First-principles data

* germanium(IV) selenide, isolated sheet: PBEsol mean in-plane Young's modulus of the sheet 50.04 N/m
* platinum ditelluride, isolated sheet: PET-OMat-S (machine-learned potential) mean in-plane Young's modulus of the sheet 52.93 N/m
* lead dibromide, isolated sheet: SevenNet-0 (machine-learned potential) mean in-plane Young's modulus of the sheet 11.47 N/m
* tungsten(IV) selenide, isolated sheet: PET-MAD-S 1.6+D3(BJ) (machine-learned potential) mean in-plane Young's modulus of the sheet 109.7 N/m
* TiSeTe, isolated sheet: PET-OMat-S (machine-learned potential) mean in-plane Young's modulus of the sheet 44.08 N/m
* PtS2, sheet: PBE mean in-plane Young's modulus of the sheet 79.85 N/m
* boron nitride, isolated sheet: PBEsol+D3(BJ) mean in-plane Young's modulus of the sheet 277.7 N/m
* gallium(II) telluride, isolated sheet: PBEsol+SOC mean in-plane Young's modulus of the sheet 57.81 N/m
* indium(II) selenide, isolated sheet: PET-MAD-S 1.6 (machine-learned potential) mean in-plane Young's modulus of the sheet 50.29 N/m
* Mo2Se3Te, isolated sheet: Stillinger-Weber (force field) mean in-plane Young's modulus of the sheet 95.59 N/m
* Sc2SeTe2, isolated sheet: PBE mean in-plane Young's modulus of the sheet 74.05 N/m
* vanadium(IV) telluride, isolated sheet: PBEsol mean in-plane Young's modulus of the sheet 49.75 N/m, largest spin moment on one atom 0.282 μB